Computed values

trigonal Sn3S4Se2 in P3m1, No. 156 / SOGGA11 / harmonic mean of the directional hole effective masses 0.606 m0
tetragonal CrPt2Ni in P4/mmm, No. 123 / r2SCAN / volume per atom 13.7 Å³ per atom